Computed values

HSE06 on r2SCAN geometries predicts that Si on C's site at the Si core of the 90° Shockley partial in cubic SiC (space group F-43m) (Burgers vector 1/6⟨112⟩, line along ⟨110⟩, glide plane (111), core structure: glide set, with the double-period reconstruction, one defect per 12.3 Å of line) (remark: not checked against measurements) has a stable q (core site, EF − EV = Eg/2) of 0.00 e, a stable q (bulk site, EF − EV = Eg/2) of 0.00 e, a Fermi level above the bulk VBM at which the defect at the core changes between charge states +2 and 0 of 1.06 eV and an ε(+1/0) − E_VBM in the bulk of 0.32 eV.

HSE06 on r2SCAN geometries gives interstitial Li at the core of the 90° Shockley partial dislocation with Ga core atoms in cubic GaP (space group F-43m) (Burgers vector 1/6⟨112⟩, line along ⟨110⟩, glide plane (111), core structure: glide set, with the double-period reconstruction, one defect per 15.4 Å of line) (remark: not checked against measurements) a stable q (core site, EF − EV = Eg/2) of 1 e and a stable q (bulk site, EF − EV = Eg/2) of 1 e.

HSE06 on r2SCAN geometries gives an extra Co atom in amorphous GeS2 (Fermi level at mid-gap) (remark: not checked against measurements; a learned potential made the glass; the guest binds to a flaw of the glass in some cells) an energetically favored charge state of 0.00 e.

HSE06 on r2SCAN geometries predicts that interstitial N at the Frank partial of vacancy type in Si (space group Fd-3m) (Burgers vector 1/3⟨111⟩, line along ⟨110⟩, fault plane (111), core structure: 5/7 ring, with every atom fourfold, one defect per 15.4 Å of line) (remark: not checked against measurements) has a stable q (core site, EF − EV = Eg/2) of 0.00 e, a stable q (bulk site, EF − EV = Eg/2) of 0.00 e, a Fermi level above the bulk VBM at which the defect at the core changes between charge states +1 and 0 of 0.40 eV, a Fermi level above the bulk VBM at which the defect at the core changes between charge states 0 and -1 of 0.81 eV, an ε(+1/0) − E_VBM in the bulk of 0.52 eV and an ε(0/-1) − E_VBM in the bulk of 0.87 eV.

HSE06 on r2SCAN geometries gives the In vacancy at the P core of the Lomer edge dislocation in InP (space group F-43m) (Burgers vector 1/2⟨110⟩, line along ⟨110⟩, glide plane (001), core structure: 5/7 ring, one defect per 16.7 Å of line) (remark: not checked against measurements; the crystal between the cell's cores is strongly sheared; a neighbour fills the vacancy at the core or in the bulk) a stable q (core site, EF − EV = Eg/2) of 1 e, a stable q (bulk site, EF − EV = Eg/2) of 1 e, an ε(+3/+1) − E_VBM in the bulk of 0.39 eV and an ε(+1/-3) − E_VBM in the bulk of 1.08 eV.

DD-PBE0 on r2SCAN geometries gives interstitial Ga in amorphous TiO2 (Fermi level at mid-gap) (remark: not checked against measurements; a learned potential made the glass) an energetically favored charge state of 3 e.

PBEsol on r2SCAN geometries gives an extra Ag atom in amorphous sp²-bonded BN (Fermi level at mid-gap) (remark: not checked against measurements; the glass is a bond-switching model; the cell was lower at charge 0, which isn't counted) an energetically favored charge state of 1 e.

HSE06 on r2SCAN geometries predicts that S substituting for Te at the Zn core of a 30° Shockley partial in cubic ZnTe (space group F-43m) (Burgers vector 1/6⟨112⟩, line along ⟨110⟩, glide plane (111), core structure: glide set, unreconstructed, one defect per 17.3 Å of line) (remark: not checked against measurements) has a stable q (core site, EF − EV = Eg/2) of 0.00 e and a stable q (bulk site, EF − EV = Eg/2) of 0.00 e.

DD-PBE0 on r2SCAN geometries gives interstitial Ag in amorphous La2O3 (Fermi level at mid-gap) (remark: not checked against measurements; a learned potential made the glass) an energetically favored charge state of 1 e.

HSE06 on r2SCAN geometries gives Co interstitial at the 30° Shockley partial dislocation in cubic Ge (space group Fd-3m) (Burgers vector 1/6⟨112⟩, line along ⟨110⟩, glide plane (111), core structure: glide set, with its core atoms paired along the line, one defect per 16.1 Å of line) (remark: not checked against measurements; an electronic state is unsure) a stable q (core site, EF − EV = Eg/2) of 1 e, a stable q (bulk site, EF − EV = Eg/2) of 1 e and a Fermi level above the bulk VBM at which the defect at the core changes between charge states +1 and 0 of 0.57 eV.

DFT (r2SCAN) predicts that an extra Ir atom in amorphous SiOₓ with x = 1.75 (Fermi level at mid-gap) (remark: not checked against measurements; the glass is a bond-switching model; no lower charge was tried) has an energetically favored charge state of -1 e.

HSE06 on r2SCAN geometries predicts that interstitial Mn in amorphous InGaZnO4 (Fermi level at mid-gap) (remark: not checked against measurements; a learned potential made the glass) has an energetically favored charge state of 3 e.